Computed values

We ran r2SCAN+rVV10 on AgCdGaSe₃ [No. 8] and found that its shear modulus μ is 14 GPa and its Young's modulus E is 39 GPa.
When HfRuGa [No. 189] is calculated with r2SCAN meta-GGA, the magnetic moment per atom is 0.0 μB/atom.
When K₂PdF₅ [No. 63] is calculated with r2SCAN+rVV10, the density is 3.35 g/cm3, the formation energy with respect to competing phases is 36 meV atom⁻¹ and the atomization energy per atom is 3.69 eV per atom.
We ran r2SCAN+U on Ho₈Cr₇MoO₃₂ [No. 23] (remark: 4f moments left out) and found that its magnetic moment per atom is 0.2 μB/atom.
When Ag₂SiSe₂S (100) [No. 36] is calculated with r2SCAN+rVV10, the ionization potential is 5.7 eV.
When the (101) surface of Ac2Ir [Pnma] is calculated with r2SCAN meta-GGA, the surface formation energy is 0.5 J/m².
When Fe₂Ga [No. 62] is calculated with r2SCAN meta-GGA, the maximum on-site magnetic moment is 2.66 μ_B, the net magnetization is 1.56 T, the abs((N_↑ − N_↓)/(N_↑ + N_↓)) at EF is 14 % and the energy gain of the FM state over the most stable alternative spin configuration is 113 meV per magnetic atom.
We ran optB86b-vdW on Ba₃Sc₂O₆ [No. 139] and found that its magnetic moment per atom is 0.0 μB/atom.
When Sc₅GeS₄ [No. 87] is calculated with r2SCAN meta-GGA, the magnetic moment per atom is 0.0 μB/atom.
We ran r2SCAN meta-GGA on the (10-12) surface of TiPtGa [P63/mmc] and found that its workfunction is 4.4 eV.
We ran the study of adsorption in HSE06 (starting from r2SCAN's structures) on the (100) surface of Sr3Hf2O7 [Cmc21] and found that its Ead of F using HSE06 is 0.75 eV.
We ran r2SCAN meta-GGA on Ni₅Cu₂Sb [No. 139] and found that its V/N is 12 Å3/atom.